DFT results

Calculations on interstitial F in stibnite Sb2S3 (Pnma) with r2SCAN+rVV10 with HSE06 band edges (remark: a lower state may be missing; the guest may have taken a host atom's site) yield a highest thermodynamically stable charge state of 5 e.